DFT results

| Crystal | Space group | Theory | Formation energy [eV per atom] |
|---|---|---|---|
| SnSSe | Imma, #74 | PET-OMat-S (machine-learned potential) | -0.36 |